Computed values

According to PBEsol, the band of the bend of CH bonded to two C (the 5th highest in wavenumber of 6 such; one mode per cell) at the reacting site after the step O-H* + SiPh(OMe)3 → O-SiPh(OMe)2* + MeOH on amorphous SiO2 with 4.1 OH per nm² (1.5 nm² cell) (remark: not checked against measurements; one small patch, and a learned potential made the glass; the product may have lower forms) has an infrared intensity (per cell, field normal to the surface) of 0.1 km/mol.
At the r2SCAN+rVV10 level, the band of the Si-N stretch of NH2 bonded to Si (mixed with the motion of the slab's own bonds; 3 modes per cell) at the reacting site before the step N-H* + MoO2Cl2 → N-MoO2Cl* + HCl on Si(100)-(2×1) with 0.5 ML NH2 and 0.5 ML H (one of each on every dimer, NH2 all on one side of the row) (lateral cell size 1.2 nm²) (remark: not checked against measurements; this method's intensities are noisy on Si and Ge, and weak ones by twofold or more) shows an infrared intensity (per cell, field normal to the surface) of 37 km/mol.
At the rev-vdW-DF2 level, the band of the N-Si stretch of SiH3 bonded to N (mixed with the Si-N stretch of NH bonded to two Si; one mode per cell) at the reacting site after the step N-H* + SiH3(NiPr2) → N-SiH3* + HNiPr2 on β-Si3N4(0001) with 6.0 NH2/nm² and 6.0 NH/nm² (lateral cell size 1.5 nm²) (remark: not checked against measurements; the product may have lower forms) shows an infrared intensity (per cell, field normal to the surface) of 57 km/mol.